PdAu8 (I4/mmm), (110) surface, 12.2 Å film
functional: WC
calculated bandgap: 0.00 eV

Nb3SnS6 (P6322), neutral Nb interstitial, 40-atom cell
functional: HSE06
density of electronic states g(E) within roughly 0.4 eV on either side of the Fermi level: 0.251 states/eV per atom

GaIn$_{2}$PSb$_{2}$ (P3m1, No. 156), (11$\bar{2}$0) surface, film thickness 8.7 Å
functional: HSE06
calculated minimum direct band gap: 1.507 eV

GaRu$_{3}$NiY$_{4}$ (Cm, No. 8)
functional: mBEEF
remark: doubtful: it includes the strain energy of another functional's geometry
formation energy from the elements: -0.46 eV atom⁻¹

L12 Co$_{3}$V, (111) surface, film thickness 10.0 Å
functional: r2SCAN
remark: doubtful
WF: 5.04 eV

MoAl12 (Im-3), Nb substituting for Al, 1 in 48
functional: r2SCAN
energy of substitution: 0.41 eV

Cu$_{2}$PtPd (P4/mmm, No. 123)
functional: HSE06
remark: doubtful: the average over energy may be far from the value at the Fermi level itself, and can even change the other way
density of electronic states g(E) within roughly 0.4 eV on either side of the Fermi level: 0.617 states/eV per atom

GaNiV (P$\bar{6}$m2, No. 187)
functional: PBEsol
lattice constant a: 4.060 Å
lattice parameter c: 2.613 Å

ordered Sb$_{2}$Se$_{0.5}$Te$_{2.5}$ (Cm, No. 8)
functional: LDA
calculated widest DOS gap near the Fermi level E$_{F}$: 0.224 eV
calculated occupied-unoccupied gap: 0.224 eV

Bi$_{2}$Pd$_{9}$Hf (P4/mmm, No. 123), neutral nitrogen interstitial defect (N$_\text{i}$), 24-site supercell
functional: HSE06
density of electronic states g(E) within roughly 0.4 eV on either side of the Fermi level: 0.348 states/eV per atom

RhMg$_{2}$Sr (R3m, No. 160), (11$\bar{2}$0) surface, film thickness 9.2 Å
functional: PET-MAD-S 1.6 (machine-learned potential)
specific surface energy: 0.79 J/m²

Ni$_{4}$Pt$_{4}$Co (I4/mmm, No. 139)
functional: EAM (force field)
bulk modulus: 210 GPa

Ru$_{2}$BaAs$_{2}$, slab cut parallel to the (101) plane, around 8 Å in thickness, indices relative to the ordered structure's axes, outermost As exchanged for P
functional: PBEsol
density of electronic states g(E) within roughly 0.2 eV on either side of the Fermi level: 0.826 states/eV per atom

Zr$_{2}$Si (I4/mcm, No. 140), tungsten-on-zirconium substitution (WZr), substitution level 1/16
functional: PBEsol
energy of substitution: 1.02 eV

Ir$_{2}$Ba$_{2}$BGe$_{2}$ (C2/m, No. 12), (010) surface, film thickness 6.4 Å
functional: HSE06
WF: 3.09 eV

SnTi3O7 (P21/m), Bi substituting for Sn, 1 in 4
functional: DD-r2SCANH
remark: doubtful
total spin moment m$_{s}$ of the cell: 0.500 Bohr magnetons
highest spin magnetic moment among all atomic sites: 0.106 Bohr magnetons

AlScLu$_{2}$O$_{6}$ (C2/m, No. 12), neutral aluminum-on-scandium antisite defect (AlSc), 40-site supercell
functional: HSE03
calculated widest DOS gap near the Fermi level E$_{F}$: 5.353 eV
calculated occupied-unoccupied gap: 5.353 eV

Fe2Ir3RhPt3 (Cm)
functional: HSE06
remark: not the ground state; doubtful
formation energy from the elements: -0.18 eV atom⁻¹

RhYGe (Pnma, No. 62), neutral germanium-on-rhodium antisite defect (GeRh), 24-atom cell, chemical potentials of the pure elements
functional: r2SCAN
E$_{f}$: 1.61 eV

Ir$_{2}$Lu$_{2}$O$_{7}$ pyrochlore, nitrogen-on-oxygen substitution (NO) (next to 4 Lu), substitution level 1/28
functional: r2SCAN
density of electronic states g(E) within roughly 0.4 eV on either side of the Fermi level: 0.435 states/eV per atom

TaCo2Al (Fm-3m), (110) surface, 4.2 Å film
functional: LDA
density of electronic states g(E) within roughly 0.2 eV on either side of the Fermi level: 1.131 states/eV per atom
highest spin magnetic moment among all atomic sites: 0.001 Bohr magnetons

IrCeGe$_{3}$ (I4mm, No. 107)
functional: HSE06
calculated bandgap: 0.00 eV
lab value: band gap = 0 eV (BaNiSn3 type, a metal, no gap)

AuLaGe (P$\bar{6}$m2, No. 187), (11$\bar{2}$0) surface, film thickness 8.8 Å
functional: HSE06
remark: doubtful: it includes the strain energy of another functional's geometry
specific surface energy: 1.17 J/m²

ordered Sn$_{0.0625}$Si$_{0.4375}$Ge$_{0.5}$ (Pmm2, No. 25), neutral silicon vacancy (VSi) (site 1 of 5), 32-site supercell
functional: r2SCAN
mean radial shift ⟨Δr⟩ of the defect's first neighbours (negative if inward): -0.540 Å
maximum host-atom displacement Δr$_{max}$: 2.046 Å

MoW$_{2}$Nb (Fm$\bar{3}$m, No. 225)
functional: HSE06
density of electronic states g(E) within roughly 0.4 eV on either side of the Fermi level: 0.347 states/eV per atom
VRH shear modulus G: 122.6 GPa
polycrystalline Young's modulus (Hill): 321.2 GPa
c$_{11}$: 497.9 GPa
c$_{12}$: 174.5 GPa
c$_{44}$: 101.7 GPa

Al$_{6}$Cu$_{3}$Ag (P3m1, No. 156), palladium-on-copper substitution (PdCu) (site 1 of 3), substitution level 1/12
functional: r2SCAN+SOC
remark: doubtful
energy of substitution: -1.75 eV

Ba2LiAgHfS5 (P-1)
functional: PBEsol
hole conductivity effective mass (directional harmonic mean): 0.688 mₑ

Pt$_{5}$CoSc$_{3}$La$_{6}$ (Pm, No. 6), intermediate defect pair
functional: r2SCAN
density of electronic states g(E) within roughly 0.4 eV on either side of the Fermi level: 0.930 states/eV per atom
pairwise interaction energy ΔE$_{int}$ (positive = repulsive): -0.055 eV

GaZnSc$_{2}$ (P4/mmm, No. 123), tin-on-gallium substitution (SnGa), substitution level 1/8
functional: LDA
remark: doubtful: it includes the strain energy of another functional's geometry
energy of substitution: 0.13 eV

CuBaAs (P2$_{1}$3, No. 198), (001) surface, film thickness 6.6 Å
functional: AM05
remark: doubtful: it includes the strain energy of another functional's geometry
specific surface energy: 0.73 J/m²

NiEuSi$_{2}$ (Cmcm, No. 63), strontium-on-europium substitution (SrEu), substitution level 1/8
functional: MACE-MPA-0 (machine-learned potential)
remark: not the ground state
energy of substitution: 0.68 eV

BiTeSe$_{4}$ (P2/m, No. 10), 2D sheet, 2-layer-thick film
functional: r2SCAN
density of electronic states g(E) within roughly 0.2 eV on either side of the Fermi level: 0.449 states/eV per atom